When the (201) surface plane of Nb6SbSn (Pm-3) is calculated with r2SCAN meta-GGA, the electron work function is 4.1 eV.

When AlLa3O (Pm-3m) is calculated with PBEsol, at 300 K with vibrations, the mean atomic volume at room temperature from the PBEsol functional with lattice vibrations is 24.78 Å³/atom.